[r2SCAN meta-GGA] hexagonal Hf2Fe3Ge (hafnium iron germanide) (#194): net magnetization = 0.76 μB/atom